Simulation summary

We ran r2SCAN meta-GGA on N_O in amorphous In-Ga-Zn-O (In:Ga:Zn = 1:1:2) (on a threefold-coordinated O site with Ga (1.86, 1.88 Å) and Zn (1.99 Å) neighbors in the pristine host) (remark: a learned potential made the glass; not checked against measurements, and a related check on crystals missed; one site in one model; includes a lasting rearrangement of the glass) and found that its (-/+) thermodynamic transition level above the valence band edge is 0.31 eV.
We ran r2SCAN meta-GGA on Cd-doped InAs (F-43m, 6.25% of In sites substituted, 1.1×10²¹ cm⁻³) (periodic doping, neutral charge state, lattice vectors held at pristine r2SCAN+rVV10 values, SOC off) (remark: not checked against measurements) and found that its relative band velocity at EF (doped/undoped, with the dopant-array band-folding correction) is 0.99, its spectral weight of the unfolded band at the Fermi surface is 87 %, its Cd-projected weight of the band at EF is 4.3 % and its wavefunction weight of the undoped band on the replaced atom at kF is 1.7 %.